Calculated properties

formula; symmetry; system; functional; remark; Q_eff(V_Zr, ⟂ c, 300 °C) = E_f + Em [eV]; effective activation energy for Al interstitial-mediated diffusion in the basal plane at 300 °C (formation + migration) [eV]; effective activation energy for Zr interstitial-mediated diffusion in the basal plane at 300 °C (formation + migration) [eV]
Zr-Al compound Zr4Al3; P6/mmm, #191; 0.2 at.% Al-rich; RPBE + dilute-defect thermodynamics; "the same calculation in r2SCAN missed its lab check on diffusion in compounds; a lower path may exist"; 4.16; 3.35; 5.64